magnesium hafnium oxide Mg2HfO4 in C2/m, -1.5% isotropic strain within the (100) plane | HSE06+BSE | binding energy of the lowest direct exciton 0.587 eV | energy of the lowest bright exciton 5.037 eV | refractive index at 589 nm with excitons 1.894